{"compound": "tetragonal intermetallic TiPd4", "space_group": "No. 87", "method": "r2SCAN meta-GGA", "free-carrier plasma energy without interband screening [eV]": 2.78, "ħω of the lowest plasmon [eV]": 8.71, "solar absorptance of an opaque sample [%]": 36, "luminous transmittance T_lum for a 10 nm thin film [%]": 8, "spectral width of the hyperbolic regime [eV]": 0.00, "average interband contribution to Im(ε) in the 800–2500 nm range": 45}
{"compound": "orthorhombic rubidium neptunium fluoride (RbNp2F11)", "space_group": "No. 72", "method": "r2SCAN shifted to the HSE06 gap", "refractive index n along [100] at λ = 589 nm": 1.46, "refractive index n_b at 589 nm": 1.49, "refractive index for 589 nm light polarised parallel to the c-axis": 1.51}